Formula & Space group & System & Functional & Remark & Result \\
\hline
monoclinic HfO2 & P21/c, monoclinic & Sc–H complex (Sc_Hf–H_i), ground-state configuration in each charge state & DD-r²SCAN & not checked against measurements & transition level above valence band (+1/0) 0.82 eV; pressure coefficient of the transition level's height above the valence band (+1/0) -4 meV/GPa; pressure coefficient of the transition level's depth below the conduction band (+1/0) 11 meV/GPa \\
monoclinic ZrO2 & P21/c & Ge on Zr's site next to Nb on Zr's site, in its lowest form at each charge & DD-r²SCAN & its two charges lie on unlike sites or axes; not checked against measurements & transition level above valence band (+1/-1) 4.17 eV; pressure coefficient of the transition level's height above the valence band (+1/-1) 45 meV/GPa; pressure coefficient of the transition level's depth below the conduction band (+1/-1) -43 meV/GPa \\
sapphire (Al2O3) & - & Ca–Cu complex (Ca_Al–Cu_i), ground-state configuration in each charge state & r2SCAN meta-GGA & not checked against measurements & transition level above valence band (+2/+1) 0.85 eV; pressure coefficient of the transition level's height above the valence band (+2/+1) -11 meV/GPa; pressure coefficient of the transition level's depth below the conduction band (+2/+1) 60 meV/GPa \\
β-Ga2O3 & - & O-site Se, O site type: 3 × Ga at mean 1.91 Å, spin polarization 0 μB at q = +4 and 1 μB at q = +3, metastable minimum used for q = +4 & HSE06 hybrid DFT & it has rearranged away from the named sites; one charge is never the lowest (negative U); an unsure charge correction & transition level above valence band (+4/+3) 1.54 eV; transition level below conduction band (+4/+3) 2.67 eV \\
rhombohedral BaO3Ti & - & O-site Se & HSE06 hybrid DFT & the host's gap is unsure & transition level above valence band (+4/+2) 1.38 eV; transition level below conduction band (+4/+2) 2.78 eV; transition level above valence band (+2/0) 1.73 eV; transition level below conduction band (+2/0) 2.43 eV \\
diamond cubic Si & Fd-3m, cubic & Ge–Zn complex (Ge_Si–Zn_Si), total magnetic moment 1 μB for q = -1 and 0 μB for q = -2 & HISS & this method missed its lab check & transition level above valence band (-1/-2) 0.86 eV; transition level below conduction band (-1/-2) 0.56 eV \\
Ge4S3Se & P-1, triclinic & S-site O, ordered compound, not a random alloy, Wyckoff site 2i, 3 × Ge at d_avg = 2.43 Å & HSE06 hybrid DFT & a charge may not be stable & transition level above valence band (0/-2) 1.53 eV; transition level below conduction band (0/-2) 0.10 eV \\
alpha-quartz O2Si & P3221, trigonal & Si-site Au, ground-state configuration in each charge state & HSE06 hybrid DFT & not checked against measurements & transition level above valence band (0/-1) 2.13 eV \\
α-Ge & - & Li substitutional & DD-RSH-CAM & an unsure finite-size correction; spin-orbit coupling matters here, and is left out; may be too deep; a charge may not be stable; this method missed its lab check & transition level above valence band (-1/-2) 0.40 eV; transition level below conduction band (-1/-2) 0.31 eV; transition level above valence band (-2/-3) 0.60 eV; transition level below conduction band (-2/-3) 0.11 eV \\
InAl3P4 & P-43m & Nb on Al's site, an ordered alloy & G₀W₀@r²SCAN + r²SCAN relaxation energies & less sure for a partly filled d or f shell; the host's gap may be too narrow; not converged with the cell's size; not checked against measurements & transition level above valence band (+2/+1) 0.58 eV \\
hafnium zirconium oxide (HfZrO4) & Cmmm, orthorhombic & Zr-site Ag & r²SCAN with HSE06 band edges & less sure for a partly filled d or f shell; the host's gap may be too narrow & transition level above valence band (-1/-2) 2.02 eV; transition level below conduction band (-1/-2) 3.28 eV; transition level above valence band (-2/-3) 2.69 eV; transition level below conduction band (-2/-3) 2.60 eV \\
zircon-type O4SiZr & - & F–vacancy complex (F_O–V_Zr), ground-state configuration in each charge state & HSE06 hybrid DFT & not checked against measurements & transition level above valence band (-1/-3) 1.89 eV; pressure coefficient of the transition level's height above the valence band (-1/-3) 15 meV/GPa; pressure coefficient of the transition level's depth below the conduction band (-1/-3) 13 meV/GPa \\
an extra Ta atom in amorphous Si3N4 & - & mean over cells' lowest sites & PBEsol on r²SCAN geometries & not checked against measurements; a learned potential made the glass; the guest binds to a flaw of the glass in some cells; this method may prefer other sites; inside a band & transition level above valence band (+4/+3) -0.40 eV \\
wurtzite AlN & P63mc, hexagonal & Ca–H complex (Ca_Al–H_i), ground-state configuration in each charge state & DD-r²SCAN & the pair may not be bound; not checked against measurements & transition level above valence band (0/-2) 4.68 eV; pressure coefficient of the transition level's height above the valence band (0/-2) 9 meV/GPa; pressure coefficient of the transition level's depth below the conduction band (0/-2) 35 meV/GPa \\
Ni adatom on free-standing monolayer SnSe (puckered) & - & - & HSE06 hybrid DFT & the defect holds the carrier little better than the perfect sheet does; the same atoms are lower as another defect; such values missed their lab check & transition level above valence band (-1/-2) 1.96 eV; transition level below conduction band (-1/-2) -0.36 eV; transition level relative to the vacuum level (-1/-2) -2.81 eV \\
magnesium zinc oxide (MgZnO2) & Pmc21, orthorhombic & Mg-site C, chemically ordered alloy & r²SCAN with HSE06 band edges & a charge may not be stable; the host's gap may be too narrow & transition level above valence band (+2/0) 3.30 eV; transition level below conduction band (+2/0) 0.57 eV \\
indium aluminum arsenide (InAl3As4) & P-43m, cubic & W in an interstitial position, chemically ordered alloy & G₀W₀@r²SCAN + r²SCAN relaxation energies & a lower state may be missing; spin-orbit coupling matters here, and is left out; less sure for a partly filled d or f shell; not converged with the cell's size; not checked against measurements & transition level above valence band (+1/0) 1.18 eV \\
sinoite (N2OSi2) & - & Al–P complex (Al_Si–P_Si), ground-state configuration in each charge state & HSEsol & the pair may not be bound; not checked against measurements & transition level above valence band (0/-2) 5.43 eV; pressure coefficient of the transition level's height above the valence band (0/-2) 46 meV/GPa; pressure coefficient of the transition level's depth below the conduction band (0/-2) 13 meV/GPa \\
additional zinc atom in the amorphous Y2O3 matrix & - & average of the lowest-energy sites of the cells & HSE06 on r²SCAN geometries & not checked against measurements; a learned potential made the glass & transition level above valence band (+2/0) 3.64 eV \\
hexagonal La2O3 & P-3m1, trigonal & Al–N complex (Al_La–N_O), ground-state configuration in each charge state & HSE06 hybrid DFT & not checked against measurements & transition level above valence band (+2/-1) 2.28 eV; pressure coefficient of the transition level's height above the valence band (+2/-1) -2 meV/GPa; pressure coefficient of the transition level's depth below the conduction band (+2/-1) 8 meV/GPa \\
C & Fd-3m & Ir on C's site, net spin 0 μB at charge +1 and 1 μB at charge 0 & r2SCAN meta-GGA & this method missed its lab check & transition level above valence band (+1/0) 2.70 eV; transition level below conduction band (+1/0) 1.66 eV \\
3R-MoS2 & R3m, rhombohedral & Mo-site Sc & r²SCAN+rVV10 with HSE06 band edges + a hydrogenic model with r²SCAN's band mass & less sure for a partly filled d or f shell; this method missed its lab check & transition level above valence band (0/-1) 0.08 eV; transition level below conduction band (0/-1) 1.34 eV \\
zinc blende GaP & - & Ga-site Cu, total magnetic moment 1 μB for q = -1 and 0 μB for q = -2 & DD-r²SCAN & - & transition level above valence band (-1/-2) 0.88 eV; transition level below conduction band (-1/-2) 1.48 eV \\
wurtzite GaN & P63mc & Be on Ga's site next to a vacancy of Ga, net spin 2 μB at charge 0 and 3 μB at charge -1 & HISS & the same atoms are lower as another defect; may be a broken-symmetry spin state; the spin is unsure; this method missed its lab check & transition level above valence band (0/-1) 1.57 eV; transition level below conduction band (0/-1) 2.49 eV \\